First-principles data

YNiHgGe2 (space group I-4m2, No. 119), (001) biaxial strain, ε_∥ = +2.25%, ε_⊥ = 0; MACE-MPA-0 (machine-learned potential); total energy per atom referenced to zero strain 10.26 meV/atom; avg. in-plane stress (+ = tension) 3.529 GPa
K3InBr4 (space group I4/mmm, No. 139), ε_biax = +1.2% in the (001) plane; DFT (r2SCAN); total energy per atom referenced to zero strain 1.328 meV/atom; avg. in-plane stress (+ = tension) 0.472 GPa
CaZn3SeTe3 (space group R3m), +1.6% biaxial strain in the (0001) plane; DFT-LDA; total energy per atom referenced to zero strain 4.003 meV/atom; avg. in-plane stress (+ = tension) 1.359 GPa
MgHg4S4Se (space group R3m, No. 160), ε_biax = +0.8% in the (0001) plane; r²SCAN+D3(BJ); total energy per atom referenced to zero strain 0.932 meV/atom; avg. in-plane stress (+ = tension) 0.730 GPa
ScInN2 (space group P3m1, No. 156), ε = -4.5% along [1-100], all other strain components zero; PET-OMat-S (machine-learned potential); total energy per atom referenced to zero strain 21.08 meV/atom; uniaxial normal stress (compression negative) -9.928 GPa
wurtzite GaN (space group P6_3mc, No. 186), uniaxial strain ε = -1.2% along [1-100]; DFT (PBEsol); total energy per atom referenced to zero strain 1.499 meV/atom; uniaxial normal stress (compression negative) -3.417 GPa
chalcopyrite AgGaSe2 (space group I-42d), +0.8% uniaxial strain along [110]; PET-OMAD-S+D3(BJ) (machine-learned potential); total energy per atom referenced to zero strain 0.244 meV/atom; uniaxial normal stress (compression negative) 0.436 GPa
As2SSe2 (space group R-3m, No. 166), ε_biax = +3% in the (0001) plane; CHGNet 0.3.0+D3(BJ) (machine-learned potential); total energy per atom referenced to zero strain 4.783 meV/atom; avg. in-plane stress (+ = tension) 1.261 GPa
TeO3 (space group R-3c), -1.6% biaxial strain in the (10-10) plane; rMS-RPBEl; total energy per atom referenced to zero strain 5.677 meV/atom; avg. in-plane stress (+ = tension) -4.300 GPa
ZnCdSn3O8 (space group Cm, No. 8), uniaxial strain ε = +1% along [010]; DFT (r2SCAN); total energy per atom referenced to zero strain 0.967 meV/atom; uniaxial normal stress (compression negative) 2.373 GPa
Be2Hg2ZnS5 (space group I-4m2), -3.6% uniaxial strain along [110], other dimensions held; DFT (r2SCAN); total energy per atom referenced to zero strain 8.164 meV/atom; uniaxial normal stress (compression negative) -3.771 GPa
8H-SiC (space group P63mc), -1.5% uniaxial strain along [1-100]; DFT-LDA; total energy per atom referenced to zero strain 3.766 meV/atom; uniaxial normal stress (compression negative) -7.259 GPa
Heusler MnFe2Si, (110) biaxial strain, ε_∥ = +1.6%, ε_⊥ = 0; DFT (r2SCAN) (remark: doubtful); total energy per atom referenced to zero strain 36.97 meV/atom; avg. in-plane stress (+ = tension) 1.355 GPa
LaPt3Al2 (space group P6/mmm), +4.5% shear strain between [0001] and [11-20]; PET-OMAD-S (machine-learned potential); total energy per atom referenced to zero strain 6.910 meV/atom; shear stress component 2.727 GPa
GaAl2P3 (space group Imm2, No. 44), uniaxial strain ε = +2% along [100]; DFT (PBEsol); total energy per atom referenced to zero strain 3.089 meV/atom; uniaxial normal stress (compression negative) 2.454 GPa
InGa3P2As2 (space group R3m, No. 160), +2.25% [0001]/[1-100] shear strain; GFN1-xTB (tight binding); total energy per atom referenced to zero strain 1.022 meV/atom; shear stress component 0.621 GPa
B2 RhAl (space group Pm-3m), -2% biaxial strain in the (110) plane; CHGNet 0.3.0 (machine-learned potential); total energy per atom referenced to zero strain 7.740 meV/atom; avg. in-plane stress (+ = tension) -4.828 GPa
InGaO3 II, uniaxial strain ε = -0.75% along [11-20]; DFT (PBEsol); total energy per atom referenced to zero strain 0.368 meV/atom; uniaxial normal stress (compression negative) -1.368 GPa
AlBN2 (space group R3m, No. 160), +2.25% [1-100]/[0001] shear strain; DFT (PBEsol); total energy per atom referenced to zero strain 1.544 meV/atom; shear stress component 2.734 GPa
hexagonal ZnSe, ε_biax = -1.5% in the (10-10) plane; r²SCAN+D4; total energy per atom referenced to zero strain 3.859 meV/atom; avg. in-plane stress (+ = tension) -1.849 GPa
CaGe3S4 (space group Pm, No. 6), ε_biax = +1.2% in the (010) plane; DFT-LDA (remark: doubtful: the cells may differ in a second way, such as a distortion that only some of them made, so their differences needn't come from the stated change); total energy per atom referenced to zero strain -2.983 meV/atom
ZnAlAsS (space group R3m), +3% biaxial strain in the (10-10) plane; DFT (r2SCAN); total energy per atom referenced to zero strain 16.97 meV/atom; avg. in-plane stress (+ = tension) 4.128 GPa
ilmenite-type ZnSnO3 (space group R-3, No. 148), uniaxial strain ε = +1.2% along [0001]; DFT (PBEsol); total energy per atom referenced to zero strain 0.863 meV/atom; uniaxial normal stress (compression negative) 2.025 GPa
B2 AuMg (space group Pm-3m, No. 221), (001) biaxial strain, ε_∥ = +2.25%, ε_⊥ = 0; EAM (force field); total energy per atom referenced to zero strain 10.65 meV/atom; avg. in-plane stress (+ = tension) 3.747 GPa
wurtzite MgTe (space group P63mc), -3% uniaxial strain along [11-20], other dimensions held; DFT (PBEsol); total energy per atom referenced to zero strain 5.044 meV/atom; uniaxial normal stress (compression negative) -1.641 GPa
MgZnO2 (space group R-3m, No. 166), ε = +1.6% along [0001], all other strain components zero; DFT-LDA; total energy per atom referenced to zero strain 2.599 meV/atom; uniaxial normal stress (compression negative) 5.597 GPa
CaMgTe2 (space group R-3m), -2.4% biaxial strain in the (0001) plane; DFT (r2SCAN); total energy per atom referenced to zero strain 9.789 meV/atom; avg. in-plane stress (+ = tension) -2.283 GPa
Ga3NP2 (space group Imm2, No. 44), (001) biaxial strain, ε_∥ = +1.6%, ε_⊥ = 0; DFT (r2SCAN); total energy per atom referenced to zero strain 6.424 meV/atom; avg. in-plane stress (+ = tension) 3.718 GPa
HgZn4Te5 (space group R3m, No. 160), uniaxial strain ε = -1.5% along [1-100]; MACE-MPA-0 (machine-learned potential); total energy per atom referenced to zero strain 1.092 meV/atom; uniaxial normal stress (compression negative) -0.740 GPa
cubic antiperovskite Ca3GeO (space group Pm-3m), +1.5% uniaxial strain along [001], other dimensions held; DFT (r2SCAN); total energy per atom referenced to zero strain 1.988 meV/atom; uniaxial normal stress (compression negative) 1.990 GPa
Bi2WO6 (space group Aea2), -1.5% uniaxial strain along [010]; PET-MAD-S 1.6 (machine-learned potential); total energy per atom referenced to zero strain 0.891 meV/atom; uniaxial normal stress (compression negative) -1.355 GPa
WMo3S8 (space group P-6m2, No. 187), +2.25% [1-100]/[0001] shear strain; PET-OMAD-S+D3(BJ) (machine-learned potential); total energy per atom referenced to zero strain 0.643 meV/atom; shear stress component 0.547 GPa